Simulation summary

When ordered In0.25Ga0.5Al0.25Sb in Pmm2, no. 25 (pressurized to 6 GPa) is calculated with PET-OMat-S (machine-learned potential), the lowest q = 0 optical phonon frequency ν_opt (minus sign if imaginary) is 25.85 cm⁻¹.